{"compound": "(001) TlSrO2Br surface", "space_group": "#11", "system": "16.4 Å thick film", "method": "DFT-r2SCAN", "specific surface energy [J/m²]": 0.53}
{"compound": "(010) CoUGe surface", "space_group": "#62", "system": "4.3 Å thick film", "method": "DFT-PBEsol", "specific surface energy [J/m²]": 1.47}
{"compound": "(001) Al5Ru6Nb surface", "space_group": "#71", "system": "6.4 Å thick film", "method": "DFT-r2SCAN", "specific surface energy [J/m²]": 2.43}
{"compound": "(001) Pd4Te surface", "space_group": "#114", "system": "14.4 Å thick film", "method": "vdW-DF2", "remark": "doubtful: it includes the strain energy of another functional's geometry", "specific surface energy [J/m²]": 0.58}
{"compound": "MoCu", "space_group": "P4/mmm", "system": "(101) surface, 8.7 Å film", "method": "DFT-PBEsol", "specific surface energy [J/m²]": 2.36}
{"compound": "(100) Ni3Pt5Co2 surface", "space_group": "#12", "system": "8.1 Å thick film", "method": "EAM (force field)", "specific surface energy [J/m²]": 2.72}
{"compound": "(100) CuAg3 surface", "space_group": "#129", "system": "5.7 Å thick film", "method": "r2SCAN+SOC", "remark": "doubtful: it includes the strain energy of another functional's geometry", "specific surface energy [J/m²]": 1.17}
{"compound": "(100) PtCo2Rh surface", "space_group": "#119", "system": "7.4 Å thick film", "method": "HISS", "remark": "doubtful: it includes the strain energy of another functional's geometry", "specific surface energy [J/m²]": 1.54}
{"compound": "BaY2S3", "space_group": "P-3m1", "system": "(10-10) surface, 6.9 Å film", "method": "DFT-r2SCAN", "specific surface energy [J/m²]": 1.25}
{"compound": "Ta4AlSi", "space_group": "I422", "system": "(100) surface, 9.3 Å film", "method": "DFT (LDA)", "remark": "doubtful: it includes the strain energy of another functional's geometry", "specific surface energy [J/m²]": 3.22}
{"compound": "SbAlTe3", "space_group": "P21/m", "system": "(010) surface, 4.0 Å film", "method": "DFT-PBEsol", "specific surface energy [J/m²]": 0.18}
{"compound": "(11-20) TlMgO6I surface", "space_group": "#149", "system": "10.4 Å thick film", "method": "DFT-PBEsol", "specific surface energy [J/m²]": 1.12}
{"compound": "(100) Ga2PtIrBa surface", "space_group": "#129", "system": "10.9 Å thick film", "method": "DFT-r2SCAN", "specific surface energy [J/m²]": 1.05}
{"compound": "(010) double perovskite OsFeCa2O6 surface", "system": "11.0 Å thick film", "method": "DFT-r2SCAN", "specific surface energy [J/m²]": 1.43}
{"compound": "RaRhF6", "space_group": "R-3m", "system": "(11-20) surface, 7.6 Å film", "method": "DFT-PBEsol", "specific surface energy [J/m²]": 0.21}
{"compound": "HfTaCN", "space_group": "P3m1", "system": "(11-20) surface, 4.6 Å film", "method": "PET-MAD-S 1.6 (machine-learned potential)", "specific surface energy [J/m²]": 3.27}
{"compound": "(100) AlPd2LaMg surface", "space_group": "#129", "system": "10.7 Å thick film", "method": "DFT-PBEsol", "specific surface energy [J/m²]": 1.12}
{"compound": "Ru3Ga2Al", "space_group": "Cmmm", "system": "(010) surface, 19.0 Å film", "method": "PET-OMat-S (machine-learned potential)", "specific surface energy [J/m²]": 1.60}
{"compound": "(110) AgPdZr surface", "space_group": "#107", "system": "12.3 Å thick film", "method": "r2SCAN+SOC", "specific surface energy [J/m²]": 1.49}
{"compound": "(100) InPd surface", "space_group": "#12", "system": "6.6 Å thick film", "method": "PET-OMAD-S (machine-learned potential)", "specific surface energy [J/m²]": 1.47}
{"compound": "(10-10) Ni3CoFe2 surface", "space_group": "#164", "system": "6.4 Å thick film", "method": "DFT-PBEsol", "specific surface energy [J/m²]": 2.73}
{"compound": "(10-11) IrRu4 surface", "space_group": "#166", "system": "4.6 Å thick film", "method": "BEEF-vdW", "remark": "doubtful: it includes the strain energy of another functional's geometry", "specific surface energy [J/m²]": 2.95}
{"compound": "(101) Fe2BaSe4 surface", "space_group": "#87", "system": "4.3 Å thick film", "method": "SevenNet-l3i5 (machine-learned potential)", "remark": "not the ground state", "specific surface energy [J/m²]": 0.21}
{"compound": "V2ZnN", "space_group": "R-3m", "system": "(11-20) surface, 5.7 Å film", "method": "DFT-r2SCAN", "specific surface energy [J/m²]": 2.40}